1. Cr (Im-3m), +4.5% shear strain between [001] and [110]: MS2 density of states within about 0.2 eV of the Fermi level 0.604 states/eV per atom, mean Fermi velocity 5.795 10⁵ m/s, energy relative to the unstrained cell 7.541 meV/atom, shear stress 5.191 GPa
2. Zr2NbB6 (R-3m): rMS-RPBEl density of states within about 0.2 eV of the Fermi level 0.205 states/eV per atom
3. NbSn2Se6 (C2/m), at 0.5 GPa: LAK density of states within about 0.2 eV of the Fermi level 0.192 states/eV per atom
4. Tl2LiMnH6 (P-3m1), at 4 GPa: DFT-PBEsol density of states within about 0.2 eV of the Fermi level 0.289 states/eV per atom, spin polarisation near the Fermi level -95.22 %, largest spin moment on one atom 1.933 μB, magnetocrystalline anisotropy (positive for an easy axis) -0.029 meV/atom, magnetocrystalline anisotropy per volume (positive for an easy axis) -0.456 MJ/m³, orbital moment of the most magnetic element -0.002 μB
5. Ta2P3 (C2/m): mBEEF density of states within about 0.2 eV of the Fermi level 0.472 states/eV per atom
6. ZrV2N (Cmmm), at 10 GPa: revTPSS density of states within about 0.2 eV of the Fermi level 0.916 states/eV per atom, mean Fermi velocity 2.253 10⁵ m/s
7. NiCu5Al4 (P3m1): rev-vdW-DF2 density of states within about 0.2 eV of the Fermi level 0.482 states/eV per atom, largest spin moment on one atom 0.007 μB
8. Ca2RhZnO6 (C2/m): v2-sregTM density of states within about 0.2 eV of the Fermi level 0.169 states/eV per atom, spin polarisation near the Fermi level -13.56 %, largest spin moment on one atom 1.392 μB
9. Y3Ga2SiGe (Cm): DFT-r2SCAN density of states within about 0.2 eV of the Fermi level 0.489 states/eV per atom
10. Ti3Pd5 (P4/mmm), at 10 GPa: DFT-PBEsol density of states within about 0.2 eV of the Fermi level 0.637 states/eV per atom
11. Hf4ZrN4 (I4/m): rVV10 density of states within about 0.2 eV of the Fermi level 0.430 states/eV per atom
12. Nb5Ag (Cmmm): DFT (LDA) density of states within about 0.2 eV of the Fermi level 0.964 states/eV per atom